Calculated properties

When Ir₂TlF₁₁ in Ibam, no. 72 is calculated with r2SCAN, the nearest neighbours (Ir–F) is 1.85 Å and the nearest neighbours (Tl–F) is 2.86 Å.